Computed values

Within r²SCAN+rVV10, the etch step (*O)2SiF2 + H2(g) → (*O)SiHF2 + *OH (H2 breaking the Si-O back bond; once the site has reacted with 1 HF) on amorphous SiO2 with a surface OH density of 4.1 nm⁻² (Si site with initial bond lengths Si-F 1.57, 1.58 Å and Si-O 1.60, 1.61 Å, breaking the 1.61 Å bond, 1.45 nm² cell) (remark: one patch of a glass that a learned potential made; one site of one small amorphous model; the surface is metastable, as it has a lower form) is found to have a calculated gap of the thin slab with its surface states (before the step) of 6.33 eV, a calculated gap of the thin slab with its surface states (at the transition state) of 6.39 eV and a calculated gap of the thin slab with its surface states (with the products adsorbed) of 6.47 eV.